| formula | system | functional | remark | result |
|---|---|---|---|---|
| gaseous CrO2(OEt)2⁺ | doublet, cation of: diethoxodioxochromium | ωB97X-D3(BJ) | the ion is at best metastable | Hirshfeld charge on Cr 0.85 e; Hirshfeld charge on each terminal O atom bonded to the central Cr -0.21 e; least positive Hirshfeld charge on one ethoxo ligand 0.13 e; most positive Hirshfeld charge on one ethoxo ligand 0.45 e; Hirshfeld atomic spin population of chromium -0.09; Hirshfeld spin population on each terminal O atom bonded to the central Cr 0.07 |
| gaseous Cr(CO)5(PH3)⁻ | doublet, in loosely held pieces, anion of: pentacarbonyl(phosphine)chromium | ωB97X-D3(BJ) | - | Hirshfeld charge on Cr 0.13 e; Hirshfeld atomic spin population of chromium 0.29 |
| gaseous CrCpF⁺ | quartet, cation of: (cyclopentadienyl)fluorochromium | ωB97X-D3(BJ) | - | Hirshfeld charge on Cr 0.85 e; net Hirshfeld charge on the C₅H₅ ligand 0.41 e; Hirshfeld charge on F -0.26 e; Hirshfeld atomic spin population of chromium 3.01; Hirshfeld ρ_spin(Cp) -0.07; Hirshfeld atomic spin population of fluorine 0.06 |